Computed values

| formula | case | theory | remark | result |
|---|---|---|---|---|
| NH2 adsorbed on HfN(100) exposing both Hf and N atoms | - | rev-vdW-DF2 | the program warned about an electronic state | shortest N-Hf distance (adsorbate N, surface Hf) 2.35 Å; d_N–H of the adsorbed species 1.03 Å |
| BuNH2 adsorbed on hydroxylated monoclinic HfO2(-111), with 2.3 terminal OH and 2.3 bridging OH per nm² | associative (non-dissociative) adsorption at 0.76 nm⁻² | r2SCAN+rVV10 | - | shortest adsorbate–surface N–Hf distance 2.37 Å; shortest H···O hydrogen-bond distance (adsorbate N-H donor) 1.94 Å; largest change in d(C–N) from the free to the adsorbed molecule 0.022 Å; largest change in d(N–H) from the free to the adsorbed molecule 0.014 Å |